Computed values

Within HISS, the Te_O defect in α-aluminum oxide (space group R-3c) (spin state with total moment 0 μB for defect charge +2 and 1 μB for defect charge +1) (remark: such values missed their lab check) is found to have an E_em^vert (e⁻ capture, initial q = +2) of 3.28 eV, a vertical photoionization energy for electron emission from charge state +1 of 7.14 eV, a vertical transition energy for radiative hole capture, initial charge state +1 of 2.31 eV and a vertical excitation energy from the VBM to the defect level, initial charge state +2 of 6.17 eV. Within DD-r2SCAN, the Sr_Hf defect in polar orthorhombic hafnia (space group Pca21) (N↑ − N↓ equivalent to 2 μB at q = +2 and 1 μB at q = +1, higher-lying local minimum at q = +1) (remark: the same atoms are lower as another defect; such values missed their lab check) is found to have an E_em^vert (e⁻ capture, initial q = +2) of 4.40 eV and a vertical excitation energy from the VBM to the defect level, initial charge state +2 of 2.48 eV. Within hybrid DFT (HSE06), the Pt_Si–Ge_Si center in diamond cubic silicon (space group Fd-3m) (spin state with total moment 1 μB for defect charge +1 and 0 μB for defect charge 0) (remark: the spin is unsure; the pair isn't bound at some charges; such energies were too low in their lab check) is found to have an E_em^vert (e⁻ capture, initial q = +1) of 0.58 eV, a vertical photoionization energy for electron emission from charge state 0 of 0.92 eV, a vertical transition energy for radiative hole capture, initial charge state 0 of 0.22 eV and a vertical excitation energy from the VBM to the defect level, initial charge state +1 of 0.55 eV. Within hybrid DFT (HSE06), the V_O–Mg_Hf center in HfZrO4 (HZO) (space group Pc) (2Hf+2Zr-coordinated O site (mean 2.19 Å), net spin polarization 1 μB in the -1 charge state and 0 μB in the -2 charge state, -1 state taken in its metastable configuration) (remark: such energies were too low in their lab check) is found to have an E_em^vert (e⁻ capture, initial q = -1) of 0.39 eV and a vertical photoionization energy for electron emission from charge state -2 of 2.22 eV.